Calculated properties

hybrid DFT (HSE06) run on β-Ga2O3, Re_{Ga}, charge +3, spin 1/2, on the Ga site with 6 O at a mean 2.00 Å, about Cs symmetry, nucleus: Ga with 4 O at 1.81 to 1.92 Å, 3.42 Å from the atom with the most spin, mean of 2 alike finished: ⁶⁹Ga quadrupole coupling constant = 37.1 MHz, asymmetry of the EFG tensor = 0.13, integrated spin magnetization in the atom's Voronoi volume = 0.007 electrons, atomic s spin population ρs (PAW sphere) = 0.003 electrons, p contribution to the site's PAW-sphere spin magnetisation = 0.006 electrons, d contribution to the site's PAW-sphere spin magnetisation = 0.002 electrons
hybrid DFT (HSE06) run on α-GaN, Mg_{Ga}–Mn_{Ga} complex, charge -1, spin 2, about Cs symmetry, nucleus: Ga with 4 N at 1.95 to 1.96 Å, 3.17 Å from the atom with the most spin, mean of 2 alike finished: ⁶⁹Ga quadrupole coupling constant = 2.32 MHz, asymmetry of the EFG tensor = 0.34, integrated spin magnetization in the atom's Voronoi volume = 0.003 electrons, atomic s spin population ρs (PAW sphere) = 0.002 electrons, p contribution to the site's PAW-sphere spin magnetisation = 0.001 electrons